formula & space group & system & method & remark & result \\
\hline
La2Sc3 & R-3m & - & PET-OMat-S (machine-learned potential) & - & C44 24.73 GPa; Poisson's ratio (Hill) 0.235; aggregate compressional wave velocity VP 3.732 km s⁻¹; polycrystalline shear wave velocity 2.197 km s⁻¹; Debye temperature from elastic wave velocities 236.1 K \\
BiNiTe & P3m1 & In atom occupying a Bi lattice site (In_Bi), 1 out of 9 & MVS & - & density of states N(E) averaged over approximately EF ± 0.4 eV 0.440 states/eV per atom \\
AgLaOSe & P4/nmm & - & DFT (LDA) & - & C13 61.06 GPa; C33 94.72 GPa; C44 39.52 GPa; Poisson's ratio (Hill) 0.292; aggregate compressional wave velocity VP 4.313 km s⁻¹; polycrystalline shear wave velocity 2.337 km s⁻¹ \\
Ca3Ge3Pt2 & P2_1/m & neutral Ge vacancy defect (Vac_Ge) (9-fold site), 32 atoms per supercell, pure elements as reference & DFT (LDA) & doubtful: it includes the strain energy of another functional's geometry & formation energy 2.20 eV \\